Calculated properties

* H interstitial in amorphous In-Hf-O (In:Hf = 5:1), 155-atom sample no. 4: r2SCAN + transition-state theory (remark: a learned potential made the glass; not checked against measurements) ratio of the proton's diffusivity to the deuteron's (at 100 °C) 2.8, ratio of the proton's diffusivity to the deuteron's (at 200 °C) 2.1, ratio of the proton's diffusivity to the deuteron's (at 300 °C) 1.7, ratio of the proton's diffusivity to the deuteron's (at 400 °C) 1.6